| Formula | Space group | System | Method | Defect's donor level, below the conduction-band bottom [eV] | Defect's acceptor level, above the valence-band top [eV] | Defect's deepest level, from the nearer band edge [eV] |
|---|---|---|---|---|---|---|
| BiScO₃ | Pnma | interstitial Na (Naᵢ) | r2SCAN, against HSE06's band edges | 0.74 | 3.08 | 0.74 |